SiO2(101) (α-cristobalite, 4.9 single silanols/nm²), reaction Y-O-H* + ZnEt2 → Y-O-ZnEt* + C2H6 (next cycle's ligand exchange; following O-H* + YCp3 → O-Y(C5H5)2* + CpH and then O-Y(C5H5)2* + H2O → O-Y(C5H5)(OH)* + CpH and then O-Y(C5H5)(OH)* + H2O → O-Y(OH)2* + CpH; the grafted Y is bonded to three O and one OH of the surface), calculated in a cell of 1.63 square nanometers by HSE06-D3(BJ)//r²SCAN+rVV10 (remark: a surface group had already gained or lost an atom, unlike in the equation; the reference surface relaxed to a lower form; the starting fragment isn't quite the equation's) → lowest unoccupied energy level of the product slab with respect to vacuum, without any gaseous by-product -1.28 eV